r2SCAN gives cubic Mn₆FeGaN₂ (space group Fm3̄m) a density of 6.63 g/cm³, an energy above competing phases of 34 meV/atom, a cohesive energy of 3.97 eV/atom and a states at Fermi level of 0.42 per eV per atom.